DFT results

r2SCAN+rVV10 predicts that Ba₂SrIr (No. 71) has a Bader volume averaged over Ba sites of 42.4 Å³, a Bader volume averaged over Sr sites of 47.2 Å³ and a Bader volume averaged over Ir sites of 49.0 Å³.

r2SCAN predicts that sillenite Bi₁₂GeO₂₀ has a Bader volume averaged over Bi sites of 19.8 Å³, a Bader volume averaged over Ge sites of 7.8 Å³ and a Bader volume averaged over O sites of 14.2 Å³.

r2SCAN+rVV10 gives Li₂IBr (No. 156) a Bader volume averaged over Li sites of 4.0 Å³, a Bader volume averaged over I sites of 56.0 Å³ and a Bader volume averaged over Br sites of 47.8 Å³.

r2SCAN predicts that La₂MnGa₆ (No. 225) has a Bader volume averaged over La sites of 22.3 Å³, a Bader volume averaged over Mn sites of 14.9 Å³ and a Bader volume averaged over Ga sites of 20.7 Å³.

r2SCAN+rVV10 gives RbPbIn₂Br₅ (No. 36) a Bader volume averaged over Rb sites of 28.7 Å³, a Bader volume averaged over Pb sites of 25.4 Å³, a Bader volume averaged over In sites of 33.0 Å³ and a Bader volume averaged over Br sites of 41.4 Å³.

r2SCAN+rVV10 gives Cs2Ac2PaSe6 (C2/m) a Bader volume averaged over Cs sites of 40.2 Å³, a Bader volume averaged over Ac sites of 26.3 Å³, a Bader volume averaged over Pa sites of 21.8 Å³ and a Bader volume averaged over Se sites of 41.9 Å³.

r2SCAN gives CsGaH₃ (No. 2) a Bader volume averaged over Cs sites of 39.3 Å³, a Bader volume averaged over Ga sites of 19.2 Å³ and a Bader volume averaged over H sites of 13.6 Å³.

r2SCAN predicts that vysotskite (palladium(II) sulfide) (No. 84) has a Bader volume averaged over Pd sites of 17.2 Å³ and a Bader volume averaged over S sites of 17.6 Å³.

r2SCAN+rVV10 gives SrYbI4 (P2/m) a Bader volume averaged over Sr sites of 20.2 Å³, a Bader volume averaged over Yb sites of 18.2 Å³ and a Bader volume averaged over I sites of 53.1 Å³.

r2SCAN+U predicts that KLaPuCl₆ (No. 163) has a Bader volume averaged over K sites of 22.7 Å³, a Bader volume averaged over La sites of 21.3 Å³, a Bader volume averaged over Pu sites of 24.1 Å³ and a Bader volume averaged over Cl sites of 38.1 Å³.

r2SCAN+rVV10 gives BaAl2Se4 (P4/nbm) a Bader volume averaged over Ba sites of 27.9 Å³, a Bader volume averaged over Al sites of 6.0 Å³ and a Bader volume averaged over Se sites of 38.9 Å³.

r2SCAN gives AgAu₆Ga (No. 123) a Bader volume averaged over Ag sites of 15.3 Å³, a Bader volume averaged over Au sites of 18.3 Å³ and a Bader volume averaged over Ga sites of 12.9 Å³.

r2SCAN+rVV10 predicts that CsYCdCl₆ (No. 149) has a Bader volume averaged over Cs sites of 39.4 Å³, a Bader volume averaged over Y sites of 13.9 Å³, a Bader volume averaged over Cd sites of 15.8 Å³ and a Bader volume averaged over Cl sites of 34.4 Å³.

r2SCAN+rVV10 predicts that Ba₅Pb₂I₂ (No. 64) has a Bader volume averaged over Ba sites of 34.1 Å³, a Bader volume averaged over Pb sites of 59.2 Å³ and a Bader volume averaged over I sites of 61.7 Å³.

r2SCAN+U+rVV10 predicts that Cs₂LiTiCl₆ (No. 71) has a Bader volume averaged over Cs sites of 33.9 Å³, a Bader volume averaged over Li sites of 3.9 Å³, a Bader volume averaged over Ti sites of 9.5 Å³ and a Bader volume averaged over Cl sites of 29.5 Å³.

r2SCAN gives NaAgPdF₆ (No. 163) a Bader volume averaged over Na sites of 8.2 Å³, a Bader volume averaged over Ag sites of 18.6 Å³, a Bader volume averaged over Pd sites of 10.8 Å³ and a Bader volume averaged over F sites of 14.8 Å³.

r2SCAN gives Ca₂N₂At (No. 15) a Bader volume averaged over Ca sites of 13.8 Å³, a Bader volume averaged over N sites of 15.9 Å³ and a Bader volume averaged over At sites of 46.7 Å³.

r2SCAN gives CuAuS₄ (No. 13) a Bader volume averaged over Cu sites of 13.1 Å³, a Bader volume averaged over Au sites of 20.6 Å³ and a Bader volume averaged over S sites of 20.1 Å³.

r2SCAN predicts that LaRhAgGa₂ (No. 129) has a Bader volume averaged over La sites of 22.4 Å³, a Bader volume averaged over Rh sites of 20.4 Å³, a Bader volume averaged over Ag sites of 23.0 Å³ and a Bader volume averaged over Ga sites of 17.2 Å³.

r2SCAN+rVV10 gives RhGeSe₄ (No. 12) a Bader volume averaged over Rh sites of 15.3 Å³, a Bader volume averaged over Ge sites of 13.6 Å³ and a Bader volume averaged over Se sites of 23.6 Å³.

r2SCAN predicts that YCmS₃ (No. 63) has a Bader volume averaged over Y sites of 14.2 Å³, an average QTAIM atomic volume of Cm of 19.5 Å³ and a Bader volume averaged over S sites of 27.9 Å³.

r2SCAN predicts that ScHf (No. 59) has a Bader volume averaged over Sc sites of 14.9 Å³ and a Bader volume averaged over Hf sites of 31.6 Å³.

r2SCAN+U predicts that KV₂O₄(SeO₃) (No. 62) has a Bader volume averaged over K sites of 20.7 Å³, a Bader volume averaged over V sites of 7.5 Å³, a Bader volume averaged over Se sites of 15.7 Å³ and a Bader volume averaged over O sites of 16.6 Å³.

r2SCAN predicts that BaIn2O4 (Fd-3m) has a Bader volume averaged over Ba sites of 26.5 Å³, a Bader volume averaged over In sites of 12.8 Å³ and a Bader volume averaged over O sites of 15.1 Å³.